Computed values

- monoclinic MoWSi₄ in #12, +1.5% [001] uniaxial strain: DFT-PBEsol density of states within about 0.2 eV of the Fermi energy 0.090 states/eV per atom, E_strain 3.401 meV atom⁻¹, tension-positive uniaxial stress 5.537 GPa
- EuGe2-type CaSi₂ in #164: revPBE density of states within about 0.2 eV of the Fermi energy 0.181 states/eV per atom, mean Fermi velocity ⟨vF⟩ 6.339 10⁵ m/s
- rhombohedral NbHfCN in #160: DFT-PBE density of states within about 0.2 eV of the Fermi energy 0.338 states/eV per atom, mean Fermi velocity ⟨vF⟩ 6.536 10⁵ m/s, Drude plasma energy ħω_p averaged over directions 6.323 eV, unscreened plasma energy in the basal plane 6.926 eV, ωp ∥ c 4.900 eV, product of resistivity and electron mean free path, averaged over directions 9.224 10⁻¹⁶ Ω m²
- cubic RuSi₂ in #225: DFT-r2SCAN density of states within about 0.2 eV of the Fermi energy 0.712 states/eV per atom, mean Fermi velocity ⟨vF⟩ 5.982 10⁵ m/s
- trigonal Ni₃Co₄Fe in #156, +1.8% shear, axes [112̄0] and [11̄00]: TPSS density of states within about 0.2 eV of the Fermi energy 1.017 states/eV per atom, spin polarization near the Fermi level -66.04 %, maximum spin magnetic moment on a single atom 2.318 Bohr magnetons
- rhombohedral Ni₃Y₂PCl in #160: DFT-PBEsol density of states within about 0.2 eV of the Fermi energy 0.458 states/eV per atom
- Y3Si2Br in P-3m1, on the lattice of Y3Si2I: DFT-PBE density of states within about 0.2 eV of the Fermi energy 0.318 states/eV per atom
- Zr2Ti2Si3Ge in Pm, +2.4% biaxial strain in the (100) plane, other dimensions held: PW91 density of states within about 0.2 eV of the Fermi energy 0.409 states/eV per atom